TiVF₆Cl₂ (Fm-3m, cubic)
functional: PBE
cell volume per atom: 13.1 Å³ per atom

Sc₅GaN₆ (C2/m, monoclinic), cell parameters taken from Sc₅InN₆
functional: PET-MAD-S 1.6+D3(BJ) (machine-learned potential)
Hill-averaged shear modulus GH: 128.5 GPa
E_Hill: 308.8 GPa
Poisson's ratio (Hill): 0.201
polycrystalline longitudinal sound velocity: 8.632 km/s
polycrystalline shear wave velocity: 5.280 km/s
Debye temperature from elastic wave velocities: 772.1 K

CuGe2SnO5 (P3m1)
functional: PBE
net magnetization: 0.02 Bohr magnetons per atom

InScO₃ (C2/m, monoclinic), at a pressure of 2.5 GPa
functional: PBEsol
cell volume per atom: 12.4 Å³ per atom